First-principles data

Formula  Case  Functional  Remark  Result
an O vacancy with added H near the interface of amorphous Hf0.5Zr0.5O2 on amorphous SiO2  1.2 Å into the amorphous Hf0.5Zr0.5O2 from interface 1  DFT-HSE06  one site in one model; the passivant doesn't stay bonded at the defect; this method missed its lab check  isotropic part of the 177Hf hyperfine tensor at the atom with the largest spin, charge state +2 242.3 MHz
O-deficient site (V_O) with 2 H added, close to the a-HfO₂/a-SiO₂ interface  2.7 Å into the amorphous HfO2 from interface 1  DFT-HSE06  one site in one model; this method missed its lab check  isotropic part of the 177Hf hyperfine tensor at the atom with the largest spin, charge state +1 5.8 MHz
an N vacancy near the interface of HfO2 on GaN(0001)  0.9 Å into the GaN from interface 2, the N face, (000-1), of GaN against HfO2, at a site bonded to 3 Ga + 1 Hf  DFT-HSE06  one site in one model; the defect moves or rebonds away from this site; this method missed its lab check  isotropic part of the 177Hf hyperfine tensor at the atom with the largest spin, charge state +2 170.4 MHz
oxygen vacancy near the a-La₂O₃/a-HfO₂ interface  1.3 Å into the amorphous HfO2 from interface 1, at a site bonded to 3 Hf + 1 La  DFT-HSE06  one site in one model; this method missed its lab check  isotropic part of the 177Hf hyperfine tensor at the atom with the largest spin, charge state +1 50.4 MHz
an O vacancy near the interface of amorphous HfO2 on monolayer MoS2  6.1 Å into the amorphous HfO2 from interface 2, at a site bonded to 3 Hf  HSE06+D3(BJ)  one site in one model; this method missed its lab check  isotropic part of the 177Hf hyperfine tensor at the atom with the largest spin, charge state +1 659.5 MHz